Within HSE06 hybrid DFT, ZnGaGeCON (space group P3m1) is found to have a ΔE_f of -0.55 eV per atom.
Cr1 O6 V1 W1 (space group P42nm, no. 102) (double counting: following, bands: r2scan, kelvin: 600, wavelength: 633) was studied in r²SCAN+DMFT at 600 K with no U on the anions, paramagnetic, at long wavelengths, where its long-wavelength refractive index from DMFT equals 2.87.